Compound & Space group & System & Method & Remark & Result \\
\hline
diamond-cubic germanium & - & - & DFT-PBEsol & - & density of states within about 0.4 eV of the Fermi level 0.041 states/eV per atom; highest zone-centre vibration of the computed cell 284.5 cm⁻¹ \\
Al-W-Mo compound Al$_2$WMo$_3$ & P2/m, No. 10 & - & DFT-PBE & - & density of states within about 0.4 eV of the Fermi level 0.641 states/eV per atom \\
osmium silver sulfide OsAgS$_3$ & R3c, No. 161 & - & DFT-PBE & - & density of states within about 0.4 eV of the Fermi level 0.713 states/eV per atom \\
MoTaSTe3 & P3m1 & Bi substituting for Te (site 3 of 3), 16.7% Bi & WC & doubtful & density of states within about 0.4 eV of the Fermi level 0.615 states/eV per atom \\
PtSeTe & P3m1 & - & DFT (LDA) & - & density of states within about 0.4 eV of the Fermi level 0.329 states/eV per atom \\
LaCu2Ni3 & P6/mmm & - & DFT (LDA) & - & density of states within about 0.4 eV of the Fermi level 0.617 states/eV per atom; energy of mixing from LaNi5 and LaCu5 in the P6/mmm structure -16.28 meV/atom \\
Ru6Ga5Al & Pmmm & neutral Ga vacancy (site 2 of 3), 24-atom cell & DFT-r2SCAN & - & density of states within about 0.4 eV of the Fermi level 0.935 states/eV per atom \\
cobalt(II) telluride (CoTe) & P6$_3$/mmc, No. 194 & (11-20) surface, 3.9 Å film & DFT-PBEsol & - & density of states within about 0.4 eV of the Fermi level 0.897 states/eV per atom \\
Sn4Ge10SiC & Pm & - & AM05 & - & density of states within about 0.4 eV of the Fermi level 0.148 states/eV per atom \\
barium iron sulfide BaFe$_2$S$_3$ & Cmcm, No. 63 & - & DFT-PBE & - & density of states within about 0.4 eV of the Fermi level 0.656 states/eV per atom \\
1T-platinum diselenide & - & point defect Se$_\text{i}^{0}$, under +2.4% of biaxial strain in the (0001) plane, 27-atom cell & optB88-vdW & - & density of states within about 0.4 eV of the Fermi level 0.339 states/eV per atom \\
TaNb$_3$AsP$_3$ & Cm, No. 8 & - & r2SCAN+SOC & - & density of states within about 0.4 eV of the Fermi level 0.208 states/eV per atom \\
Si$_4$Ge$_3$Sn & P3m1, No. 156 & - & DFT-r2SCAN & - & density of states within about 0.4 eV of the Fermi level 0.087 states/eV per atom \\
B2 MgSc & - & point defect Pb$_\text{Mg}$, 1 in 16 & DFT (LDA) & - & density of states within about 0.4 eV of the Fermi level 1.103 states/eV per atom \\
TiNbAlC & P-3m1 & - & DFT (LDA) & - & density of states within about 0.4 eV of the Fermi level 0.341 states/eV per atom \\
Cr23C6-type Ni$_{23}$B$_6$ & - & point defect Ni$_\text{i}^{0}$, 29-atom cell & DFT-r2SCAN & doubtful & density of states within about 0.4 eV of the Fermi level 0.902 states/eV per atom; spin polarisation near the Fermi level -37.52 % \\